| Compound | Symmetry | Case | Method | Remark | A_dip(⁴⁷Ti) (A∥ = A_iso + 2A_dip) [MHz] |
|---|---|---|---|---|---|
| monoclinic zirconium(IV) oxide | P21/c, #14 | defect pair of a Ti dopant on a Zr site and an O vacancy defect, charge -1, spin 1/2, on the O site with 3 Zr at a mean 2.09 Å, about C1 symmetry, nucleus: Ti with 6 O at 2.04 to 2.40 Å, part of the defect and with the most spin | PBEsol on HSE06 geometries | transition-metal guests' couplings missed their lab check; the orbital term is left out, and may be large | 11.8 |
| 4H-carborundum | P63mc, #186 | defect pair of a Ti dopant on a Si site and F at an interstitial site, 4H polytype, charge 0, spin 1/2, on the quasi-cubic site of Si, about Cs symmetry, nucleus: Ti with 1 F at 1.87 Å, 4 C at 1.99 to 2.20 Å and 3 Si at 2.53 to 2.58 Å, part of the defect and with the most spin | HSE06 | transition-metal guests' couplings missed their lab check; this charge is never the stable one; the orbital term is left out, and may be large | 11.3 |
| monoclinic hafnium(IV) oxide | P21/c, #14 | defect pair of a S dopant on an O site and a Ti dopant on a Hf site, charge -2, spin 1, on the O site with 3 Hf at a mean 2.08 Å, about C1 symmetry, nucleus: Ti with 6 O at 2.16 to 2.31 Å and 1 S at 2.33 Å, part of the defect and with the most spin | HSE06 | transition-metal guests' couplings missed their lab check; the orbital term is left out, and may be large | -2.93 |
| rutile titanium(IV) oxide | - | defect pair of a Ga dopant on a Ti site and an O vacancy defect, charge 0, spin 1/2, about C1 symmetry, nucleus: Ti with 6 O at 1.86 to 2.03 Å, 2.83 Å from the atom with the most spin | r2SCAN on HSE06 geometries | hardly checked against measurements for such a metal; the defect's images may have set the spin's place; the orbital term is left out, and may be large; in a test radical the isotropic part was over 25% off the all-electron value | -1.62 |